Simulation summary

[scalar-relativistic r²SCAN] an isolated pair of neutral Tc and Bi atoms, lowest electronic state found, the interaction energy over the bare nuclei's repulsion (remark: not checked against measurements): screening function (0.9 Å apart) = 0.00842, screening function (1 Å apart) = 0.00598, screening function (1.1 Å apart) = 0.00431
[scalar-relativistic r²SCAN] an isolated pair of neutral Sc and Mn atoms, lowest electronic state found, the interaction energy over the bare nuclei's repulsion (remark: not checked against measurements): screening function (0.5 Å apart) = 0.0659, screening function (0.6 Å apart) = 0.0420, screening function (0.7 Å apart) = 0.0262, screening function (0.8 Å apart) = 0.0168, screening function (0.9 Å apart) = 0.0110, screening function (1 Å apart) = 0.00729